Calculated properties

r2SCAN+rVV10 with HSE06 band edges gives the tetragonal ScVO4(101)/tetragonal AlGaAs2(112) [zincblende (110)] interface a VBO (film relative to the substrate) of -3.21 eV and a CBO (film relative to the substrate) of -0.82 eV.
r2SCAN+rVV10 with HSE06 band edges gives the triclinic Ca2V2O7(101)/monoclinic Ta2O5(111) interface a VBO (film relative to the substrate) of -0.32 eV and a CBO (film relative to the substrate) of -0.50 eV.